{"compound": "(111)-oriented diamond-cubic Ge surface", "system": "slab thickness 16.4 Å, H-passivated", "method": "LDA", "ionisation energy [eV]": 3.90}
{"compound": "SnSi3", "space_group": "C2/m", "system": "(110) surface, 7.7 Å film, hydrogen-capped", "method": "PBE", "ionisation energy [eV]": 4.89}
{"compound": "InGaSSe", "space_group": "P3m1", "system": "sheet, 2 layers", "method": "PBE+D3", "remark": "doubtful", "ionisation energy [eV]": 5.47}
{"compound": "anatase (TiO2)", "system": "(110) facet, 4.0 Å slab", "observed": "TiO2 (anatase, I41/amd): ionisation energy = 7.3 eV (valence band maximum relative to vacuum)", "method": "LDA+U", "ionisation energy [eV]": 6.12}